DFT results

r²SCAN+rVV10 gives AgCo2InTe6 (Cm) a theoretical energy band gap of 0.0 eV. DFT (r2SCAN) gives PrZn3MnN4 (P3m1) a density ρ of 6.44 g/cm^3, an E_compound − E_competing phases of 88 meV/atom and a DOS at the Fermi level of 0.27 per eV per atom. DFT (r2SCAN) predicts that ScHfFe6 (P-6m2) has an average volume per atom of 14 Å³/atom. r²SCAN+rVV10 gives NiAuTe (I4/mmm) a density ρ of 11.17 g/cm^3, an E_compound − E_competing phases of 223 meV/atom, a crystal binding energy relative to isolated atoms of 3.66 eV/atom and a DOS at the Fermi level of 0.54 per eV per atom. DFT (r2SCAN) gives a (210)-oriented surface of Fe9Co4 (I4/m) an electron work function of 4.3 eV. DFT (r2SCAN) predicts that RaLa2Y2Sc2HfO12 (P1) has an E_form of -3.7 eV/atom. DFT (r2SCAN) predicts that anhydrite (CaSO4) (Cmcm) has an ε_elec from r2SCAN of 2.59. Experimentally, it has an electronic permittivity of 2.5 (anhydrite, polycrystal, at optical frequencies). r²SCAN+rVV10 predicts that phoenicochroite (Pb2CrO5) has a rigidity modulus of 19 GPa and an E of 49 GPa. a test of r²SCAN+U's magnetic order (no splitting calculated) predicts that MgMo2O4 (Fd-3m) (remark: not an altermagnet) has an average altermagnetic spin splitting (HSE06) of 0.000 eV. DFT (r2SCAN) predicts that Sc5Ti10N18 (C2/m) has a density ρ of 4.45 g/cm^3, an E_compound − E_competing phases of 44 meV/atom, a crystal binding energy relative to isolated atoms of 6.46 eV/atom and a DOS at the Fermi level of 0.10 per eV per atom. r²SCAN+rVV10 predicts that CuNi4Se5 (Pnma) has a maximum on-site magnetic moment of 1.05 μ_B, a volume magnetization μ_0M of 0.00 T and a spin polarization ratio at the Fermi energy (absolute value) of 0.00 %. r²SCAN+U predicts that perovskite CoInO3 (Pnma) (spin-restricted) has a density ρ of 7.52 g/cm^3.